{"compound": "TiSnS4", "space_group": "I-4", "system": "at the lattice parameters of ZrSnS4", "method": "AM05", "electron effective mass m* [m_e]": 0.62}
{"compound": "KO3Br", "space_group": "R3m", "method": "SCAN", "electron effective mass m* [m_e]": 0.66}
{"compound": "rock-salt SrSe", "space_group": "Fm-3m", "system": "-0.8% uniaxial strain along [110]", "method": "revPBE", "remark": "doubtful", "electron effective mass m* [m_e]": 0.41}
{"compound": "Zn2STe", "space_group": "R3m", "method": "DFT (LDA)", "electron effective mass m* [m_e]": 0.11}